## Si:Ga ([Ga] = 10^20.63 cm⁻³) grown at 900 °C
VASP (PBEsol) results
log₁₀(p/cm⁻³): 20.63
log₁₀(solubility/cm⁻³): 19.88
supersaturation in energy terms: 0.323 eV

## Be-doped GaAs (10^17.9 cm⁻³) grown at 600 °C with an anion share of 0.5
VASP (PBEsol) results
log₁₀(p/cm⁻³): 17.85
supersaturation in energy terms: -0.872 eV

## P-doped ZnTe (10^19.42 cm⁻³) grown at 600 °C with an anion share of 0.3
Our DFT code (r2SCAN) results
log₁₀(p/cm⁻³): 19.42
acceptor ionisation energy: 0.0447 eV
supersaturation in energy terms: -0.142 eV

## GaP, doped with 10^16.9 cm⁻³ Mg, grown at 720 °C with anion share 0.9 and 10^−1 bar of hydrogen, annealed at 550 °C
VASP (PBEsol) results
log₁₀(p/cm⁻³): 16.88
acceptor ionisation energy: 0.0392 eV
supersaturation in energy terms: -0.307 eV

## crystal of CuScO₂ with magnesium doping of 10^19.4 per cm³, thermally annealed at 600 °C following 600 °C growth at anion share 0.2 and copper share 0.5 under hydrogen at 10^−1.5 bar
VASP (PBEsol with hybrid band edges) results
remark: hydrogen from H2 or its compound with the anion, whichever gives it the lower chemical potential
log₁₀(p/cm⁻³): 18.32
log₁₀ of the charge carried by compensating defects in e per cm³: 18
supersaturation in energy terms: 0.105 eV

## Nb-doped WS₂ (10^19.87 cm⁻³) grown at 900 °C with an anion share of 1
HSE06 defect energies with mass action results
log₁₀(p/cm⁻³): 18.83
log₁₀(solubility/cm⁻³): 20.35
supersaturation in energy terms: -0.394 eV

## MgTe grown at 650 °C and anion share 1 with Na and Cl doping concentrations of 10^19.9 and 10^17.2 cm⁻³
VASP (PBEsol) results
log₁₀(p/cm⁻³): 16.64
log₁₀ of the charge carried by compensating defects in e per cm³: 18.63
log₁₀(solubility/cm⁻³): 16.60
supersaturation in energy terms: 0.0697 eV

## diamond (C) doped with boron to 10^20.1 cm⁻³ at a growth temperature of 1700 °C
HSE (25% exact exchange, 33% in cubic BN) defect energies in mass action results
log₁₀(p/cm⁻³): 19.01
supersaturation in energy terms: 0.217 eV

## Zn-doped GaP (10^19.7 cm⁻³) grown at 600 °C with an anion share of 0.6
VASP (PBEsol with hybrid band edges) results
log₁₀(p/cm⁻³): 18.49
log₁₀ of the charge carried by compensating defects in e per cm³: 19.2
supersaturation in energy terms: 0.160 eV

## Na-doped SnSe (10^18.8 cm⁻³) grown at 400 °C with an anion share of 1
Our DFT code (r2SCAN) results
log₁₀(p/cm⁻³): 19.75
acceptor ionisation energy: 0.00104 eV
log₁₀ of the charge carried by compensating defects in e per cm³: 12.39
supersaturation in energy terms: -0.279 eV

## Zn-doped GaAs (10^19.2 cm⁻³) grown at 850 °C with an anion share of 0.48
HSE (33% exact exchange) defect energies in mass action results
log₁₀(p/cm⁻³): 19.20
log₁₀(solubility/cm⁻³): 20.00
supersaturation in energy terms: -0.374 eV

## Li-doped SnS (10^17 cm⁻³) grown at 700 °C with an anion share of 1
VASP (PBEsol with hybrid band edges) results
log₁₀(p/cm⁻³): 19.87
log₁₀ of the charge carried by compensating defects in e per cm³: 14.64

## Al-doped 4H-SiC (10^18.9 cm⁻³) grown at 1800 °C with an anion share of 1
VASP (PBEsol) results
log₁₀(p/cm⁻³): 18.16
supersaturation in energy terms: -1.02 eV

## CuGaS₂ (dopant: Zn, doping density: 10^20.5/cm³, growth: 900 °C at anion share 1 and Cu share 1)
VASP (PBEsol with hybrid band edges) results
log₁₀(p/cm⁻³): 16.66
log₁₀(solubility/cm⁻³): 21.27
supersaturation in energy terms: -0.189 eV

## Ga-doped 4H-SiC (10^18 cm⁻³) grown at 1400 °C with an anion share of 0.8
VASP (PBEsol with hybrid band edges) results
log₁₀(p/cm⁻³): 15.03
log₁₀ of the charge carried by compensating defects in e per cm³: 14.04
supersaturation in energy terms: 0.227 eV

## GaSe, doped with 10^18 cm⁻³ Be and 10^16 cm⁻³ O, grown at 575 °C with anion share 1
VASP (PBEsol with hybrid band edges) results
log₁₀(p/cm⁻³): 13.70
acceptor ionisation energy: 0.297 eV
log₁₀ of the charge carried by compensating defects in e per cm³: 17.64
supersaturation in energy terms: 0.934 eV

## Si, doped with 10^18.5 cm⁻³ B, grown at 1200 °C with 10^0 bar of hydrogen
Our DFT code (r2SCAN) results
log₁₀(p/cm⁻³): 18.50
acceptor ionisation energy: 0.0274 eV
log₁₀(solubility/cm⁻³): 20.15

## CuInSe2, doped with 10^17.2 cm⁻³ Zn, grown at 600 °C with anion share 0.6 and copper share 0.8
VASP (PBEsol with hybrid band edges) results
log₁₀(p/cm⁻³): 16.47
acceptor ionisation energy: 0.0546 eV
supersaturation in energy terms: -0.703 eV

## carbon-doped GaAs grown at 1000 °C and anion share 0 with a dopant concentration of 10^18.5 cm⁻³
Our DFT code (r2SCAN) results
log₁₀(p/cm⁻³): 18.53
acceptor ionisation energy: 0.0202 eV
log₁₀ of the charge carried by compensating defects in e per cm³: 13.07
supersaturation in energy terms: 0.581 eV

## Ge:Ga ([Ga] = 10^20.33 cm⁻³) grown at 900 °C
HSE (25% exact exchange in Si, 33% in Ge) defect energies with mass action results
log₁₀(p/cm⁻³): 20.33
supersaturation in energy terms: -0.309 eV

## Be-doped InAs (10^18.85 cm⁻³) grown at 900 °C with an anion share of 0.54
VASP (PBEsol) results
log₁₀(p/cm⁻³): 18.88
acceptor ionisation energy: 0.0147 eV
supersaturation in energy terms: -0.585 eV

## BAs with 15% BP, doped with 10^19 cm⁻³ Be, grown at 800 °C with anion share 0.5
VASP (PBEsol) results
log₁₀(p/cm⁻³): 19.00
log₁₀(solubility/cm⁻³): 19.55
supersaturation in energy terms: -0.231 eV

## beryllium-doped BAs with a dopant concentration of 10^19.3 cm⁻³, annealed at 900 °C after growth at 900 °C, an anion share of 1 and a hydrogen partial pressure of 10^−2 bar
VASP (PBEsol) results
log₁₀(p/cm⁻³): 19.30
acceptor ionisation energy: 0.0454 eV
supersaturation in energy terms: -0.266 eV

## Na-doped SnO (10^19.1 cm⁻³) grown at 700 °C with an anion share of 1
VASP (PBEsol with hybrid band edges) results
log₁₀(p/cm⁻³): 18.95
log₁₀ of the charge carried by compensating defects in e per cm³: 15.65
supersaturation in energy terms: -0.0766 eV

## CuI:Li (20% CuBr, [Li] = 10^16 cm⁻³, growth temperature 225 °C, anion share 0.7)
VASP (PBEsol with hybrid band edges) results
log₁₀(p/cm⁻³): 18.37
acceptor ionisation energy: 0.167 eV

## 575 °C-annealed BP with a BAs content of 40% and beryllium doping of 10^16.8 cm⁻³ (growth conditions: 900 °C, anion share 0, 10^−3 bar hydrogen)
VASP (PBEsol with hybrid band edges) results
log₁₀(p/cm⁻³): 16.76
supersaturation in energy terms: -0.788 eV

## 500 °C-annealed WS₂ with a MoS₂ content of 40% and niobium doping of 10^20.55 cm⁻³ (growth conditions: 1100 °C, anion share 0.85, 10^−2 bar hydrogen)
HSE06 defect energies with mass action results
remark: hydrogen from H2 or its compound with the anion, whichever gives it the lower chemical potential
log₁₀(p/cm⁻³): 20.55
log₁₀(solubility/cm⁻³): 20.68
supersaturation in energy terms: -0.0945 eV

## Si with 30% Ge, doped with 10^18.65 cm⁻³ B, grown at 900 °C with 10^−1.5 bar of hydrogen, annealed at 725 °C
VASP (PBEsol with hybrid band edges) results
log₁₀(p/cm⁻³): 18.65
acceptor ionisation energy: 0.0213 eV
supersaturation in energy terms: -0.251 eV

## CuI:Li (25% CuBr, [Li] = 10^18 cm⁻³, growth temperature 350 °C, anion share 1)
VASP (PBEsol with hybrid band edges) results
log₁₀(p/cm⁻³): 19.11
acceptor ionisation energy: 0.172 eV

## 4H-SiC crystal grown in hydrogen (10^−1 bar, 1700 °C, anion share 1) with Al incorporated at 10^18.3 cm⁻³ and then heat-treated at 1200 °C
VASP (PBEsol with hybrid band edges) results
remark: hydrogen from H2 or its compound with the anion, whichever gives it the lower chemical potential
log₁₀(p/cm⁻³): 16.09
log₁₀ of the charge carried by compensating defects in e per cm³: 13.82
supersaturation in energy terms: -0.941 eV

## Nb-doped WSe₂ (10^20.6 cm⁻³) grown at 1100 °C with an anion share of 0.66
VASP (PBEsol with hybrid band edges) results
log₁₀(p/cm⁻³): 20.60
log₁₀(solubility/cm⁻³): 20.86
supersaturation in energy terms: -0.171 eV

## GaAs:Zn (40% GaP, [Zn] = 10^19.6 cm⁻³, growth temperature 600 °C, anion share 0.7)
VASP (PBEsol with hybrid band edges) results
log₁₀(p/cm⁻³): 19.42
acceptor ionisation energy: 0.0314 eV
log₁₀ of the charge carried by compensating defects in e per cm³: 18.73
supersaturation in energy terms: 0.118 eV